DFT results

Calculations on Cs2I6Np in Fm-3m with MACE-MPA-0+D3(BJ) (machine-learned potential) (remark: without LO-TO splitting) yield a highest-frequency Γ mode without LO–TO splitting of 151 cm^-1.
Calculations on AlGaNi6Si4 in P6/mmm with PBEsol (remark: without LO-TO splitting) yield a highest-frequency Γ mode without LO–TO splitting of 458 cm^-1.
With r²SCAN, we obtain for InBi (indium bismuthide) in P4/nmm (+1.5% biaxial strain in the (100) plane) (remark: without LO-TO splitting) a highest-frequency Γ mode without LO–TO splitting of 135 cm^-1.
With r²SCAN, we obtain for BaIO6Y in P312 (remark: without LO-TO splitting) a highest-frequency Γ mode without LO–TO splitting of 703 cm^-1.
Calculations on AmI2 (americium(II) iodide) in P2_1/c with PBEsol (remark: without LO-TO splitting) yield a highest-frequency Γ mode without LO–TO splitting of 116 cm^-1.
Calculations on Au2AsPSe8 in P-4 with MACE-MPA-0 (machine-learned potential) (remark: doubtful: it relaxed to a cell whose proportions differ from the given one's by over 8%; without LO-TO splitting) yield a highest-frequency Γ mode without LO–TO splitting of 298 cm^-1.
Calculations on AgCl3Na2 in P-3m1 with PBEsol0 (remark: without LO-TO splitting) yield a highest-frequency Γ mode without LO–TO splitting of 239 cm^-1.
Calculations on Co3NiRu3 in I4mm with MACE-MPA-0 (machine-learned potential) (remark: without LO-TO splitting) yield a highest-frequency Γ mode without LO–TO splitting of 216 cm^-1.
Calculations on BeMg3S2Te2 in R3m with SG4 (remark: without LO-TO splitting) yield a highest-frequency Γ mode without LO–TO splitting of 575 cm^-1.
With PBEsol, we obtain for Ta2MnAu9 in P4/mmm (remark: without LO-TO splitting) a highest-frequency Γ mode without LO–TO splitting of 155 cm^-1.
Calculations on AsBiRh2S2 in P2_1 with PET-OMat-S (machine-learned potential) (remark: without LO-TO splitting) yield a highest-frequency Γ mode without LO–TO splitting of 339 cm^-1.
Calculations on Zr5Cu2In in I4/mmm with PET-OMat-S (machine-learned potential) (remark: without LO-TO splitting) yield a highest-frequency Γ mode without LO–TO splitting of 201 cm^-1.
With MACE-MPA-0 (machine-learned potential), we obtain for AgIn6Sb in P4/mmm (remark: doubtful: it relaxed to a cell whose proportions differ from the given one's by over 8%; without LO-TO splitting) a highest-frequency Γ mode without LO–TO splitting of 104 cm^-1.
Calculations on Mg5NbO6 in C2/m with PET-OMat-S (machine-learned potential) (remark: without LO-TO splitting) yield a highest-frequency Γ mode without LO–TO splitting of 561 cm^-1.
With rVV10, we obtain for C51H33Cl3O4S4 in P1 (at 2 GPa) (remark: without LO-TO splitting) a highest-frequency Γ mode without LO–TO splitting of 3174 cm^-1.
With rVV10, we obtain for C4H4O2 in P-1 (at 4 GPa) (remark: without LO-TO splitting) a highest-frequency Γ mode without LO–TO splitting of 3065 cm^-1.
With HSE06, we obtain for BiCu2SbSr2 in P-4m2 (remark: without LO-TO splitting) a highest-frequency Γ mode without LO–TO splitting of 152 cm^-1.
With PET-MAD-S 1.6 (machine-learned potential), we obtain for Zr6RuRh in I4/mmm (remark: without LO-TO splitting) a highest-frequency Γ mode without LO–TO splitting of 198 cm^-1.
Calculations on NaMoIn2F6 in Fm-3m with MACE-MPA-0 (machine-learned potential) (remark: without LO-TO splitting) yield a highest-frequency Γ mode without LO–TO splitting of 482 cm^-1.
Calculations on CuTiV in Cmmm with PBEsol (remark: without LO-TO splitting) yield a highest-frequency Γ mode without LO–TO splitting of 324 cm^-1.
With SevenNet-0 (machine-learned potential), we obtain for O11Sb4Ta2 in P-1 (remark: without LO-TO splitting) a highest-frequency Γ mode without LO–TO splitting of 864 cm^-1.
With Stillinger-Weber (force field), we obtain for ordered Cd0.5Zn0.5Se in P3m1 (-3.6% biaxial strain in the (0001) plane, other dimensions held) (remark: without LO-TO splitting) a highest-frequency Γ mode without LO–TO splitting of 340 cm^-1.
With PET-OMat-S (machine-learned potential), we obtain for Sc4As3P in Pm-3m (remark: without LO-TO splitting) a highest-frequency Γ mode without LO–TO splitting of 251 cm^-1.
With PBEsol, we obtain for MgNNi in P4/mmm (remark: without LO-TO splitting) a highest-frequency Γ mode without LO–TO splitting of 879 cm^-1.